intermetallic LaIr₂Zn₂ (I4/mmm, no. 139), shear strain of +3.6% between the [100] and [001] directions
functional: BLYP
density of states within about 0.2 eV of the Fermi level: 0.430 states/eV per atom
energy relative to the unstrained cell: 1.542 meV/atom
shear stress: 0.622 GPa

WSi (tungsten silicide) (P2₁3, no. 198), +4.5% strain along [111], no Poisson relaxation
functional: LDA
density of states within about 0.2 eV of the Fermi level: 0.588 states/eV per atom

intermetallic Nb₅WMo₄ (P4/mmm, no. 123)
functional: LDA
density of states within about 0.2 eV of the Fermi level: 0.630 states/eV per atom

InGeTe₃ (P2₁/m, no. 11)
functional: GGA-PBEsol
density of states within about 0.2 eV of the Fermi level: 0.359 states/eV per atom

NiAl3 (Pmmm), -0.8% biaxial strain in the (001) plane
functional: vdW-DF
density of states within about 0.2 eV of the Fermi level: 0.419 states/eV per atom
mean Fermi velocity: 7.661 10⁵ m/s

CrSi2 (P4/mmm)
functional: HSE
remark: not the ground state
density of states within about 0.2 eV of the Fermi level: 0.165 states/eV per atom
spin polarisation near the Fermi level: -68.90 %
largest spin moment on one atom: 2.080 μB

BaIrPtO₆ (barium iridium platinum oxide) (P312, no. 149), -0.5% (0001) biaxial strain
functional: GGA-PBEsol
density of states within about 0.2 eV of the Fermi level: 0.703 states/eV per atom
spin polarisation near the Fermi level: 7.45 %
largest spin moment on one atom: 0.721 μB

intermetallic TaRuCo₂ (I4/mmm, no. 139), -0.8% (001) biaxial strain
functional: GGA-PBEsol
density of states within about 0.2 eV of the Fermi level: 0.830 states/eV per atom
mean Fermi velocity: 3.019 10⁵ m/s
energy relative to the unstrained cell: 2.503 meV/atom
mean in-plane stress, positive in tension: -3.985 GPa

Cu₃SbSe₄ (I-42m, no. 121)
functional: HSE
density of states within about 0.2 eV of the Fermi level: 0.059 states/eV per atom

intermetallic Pt₃Pd₅ (I-4m2, no. 119)
functional: LDA
density of states within about 0.2 eV of the Fermi level: 1.929 states/eV per atom

Sr2RuAlO6 (Fm-3m), +2% biaxial strain in the (001) plane
functional: LDA
remark: not the ground state
density of states within about 0.2 eV of the Fermi level: 0.521 states/eV per atom
spin polarisation near the Fermi level: -3.20 %
largest spin moment on one atom: 0.989 μB

Sc4PAsBi2 (P2/m), -2% biaxial strain in the (010) plane
functional: GGA-PBEsol
density of states within about 0.2 eV of the Fermi level: 0.323 states/eV per atom
energy relative to the unstrained cell: 7.639 meV/atom
mean in-plane stress, positive in tension: -2.903 GPa

intermetallic Mg₂TiHg (P4/mmm, no. 123)
functional: PBEsol+SOC
density of states within about 0.2 eV of the Fermi level: 0.902 states/eV per atom
mean Fermi velocity: 3.125 10⁵ m/s

Nb₂TaSiGe₅ (C2, no. 5), +2.4% biaxial strain in (001), no Poisson relaxation
functional: LDA
density of states within about 0.2 eV of the Fermi level: 0.393 states/eV per atom

intermetallic Cr₃Pt₄Cu (P4/mmm, no. 123)
functional: MVS
remark: not the ground state
density of states within about 0.2 eV of the Fermi level: 1.141 states/eV per atom
spin polarisation near the Fermi level: 54.94 %

KAgCl₃ (potassium silver chloride) (R-3c, no. 167), initially R-3c
functional: rSCAN
density of states within about 0.2 eV of the Fermi level: 0.269 states/eV per atom